{"compound": "V3InO8", "space_group": "P1", "method": "r2SCAN+U", "max. atomic moment [μ_B]": 0.83, "magnetisation μ0M [T]": 0.16}